Calculated properties

compound, space group, case, theory, remark, ω_max(Γ) [1/cm]
TiSi, "Cmmm, #65", "(010) in-plane biaxial strain of +1.6%, no out-of-plane cell relaxation", DFT (PBE), without LO-TO splitting, 327
CoNiGeSi, "Pm, #6", -, MACE-MPA-0 (machine-learned potential), without LO-TO splitting, 368